DFT results

AgHg2InTe4(1 1 0) slab (space group I-4) | r2SCAN+rVV10 | surface energy 0.36 J/m²
Al6C3N2 (space group R-3m), (0001) surface | r²SCAN | ionization potential 4.82 eV
Cr3Ni12Zn (space group P4/mmm) | r2SCAN, from the Fermi surface | mean plasma frequency 3.40 eV
Ag2SeO4 (silver selenate) (space group Fddd) | r2SCAN+rVV10 | density 6.11 g/cm³ | energy above competing phases -48 meV/atom | cohesive energy 3.46 eV/atom
Ag9Ge2O8(NO3) (space group P1), (02-1) surface | r²SCAN | surface energy 0.48 J/m²
K2NiF4-type Ba2ZrS4 | HSE | calculated band gap 1.35 eV
Hf3MnN (space group Cmcm), (023) surface | r²SCAN | surface energy 2.10 J/m²
Y5AlS4 (space group I4/m) | r2SCAN+rVV10 | density 4.48 g/cm³ | energy above competing phases 37 meV/atom | cohesive energy 5.68 eV/atom | states at Fermi level 0.29 per eV per atom